Calculated properties

PET-OMat-S (machine-learned potential) predicts that RuPtNi3Al5 in P4mm, No. 99 has an elastic tensor component C44 of 103.4 GPa, a Voigt-Reuss-Hill Poisson ratio ν_VRH of 0.314, a longitudinal sound velocity v_l (polycrystalline) of 5.820 km s⁻¹, a polycrystalline shear wave velocity of 3.033 km s⁻¹ and a Debye temperature from elastic constants of 430.9 K.
PET-OMat-S (machine-learned potential) predicts that Zr5In2Pb in I4/mmm, No. 139 has an elastic tensor component C44 of 67.16 GPa, a Voigt-Reuss-Hill Poisson ratio ν_VRH of 0.308, a longitudinal sound velocity v_l (polycrystalline) of 4.150 km s⁻¹, a polycrystalline shear wave velocity of 2.186 km s⁻¹ and a Debye temperature from elastic constants of 257.2 K.